gas-phase reaction Bi(NEt2)3 → Bi(NHEt)(NEt2)2 + C2H4
functional: r2SCAN-D4//PBE0-D3(BJ)
remark: not checked against measurements
one-step enthalpic barrier at 298 K: 230.4 kJ/mol

M-phase (P21/c) ZrO2 (011) film with 8 layers of metal ions and vacuum on both sides, surface loading of 1 H2O for every 38 Å² of each face
functional: r2SCAN+rVV10
remark: not checked against measurements; sensitive to the arrangement of H; the k-mesh can miss a band edge
Eea relative to the bulk conduction-band edge (mean of both sides): 2.02 eV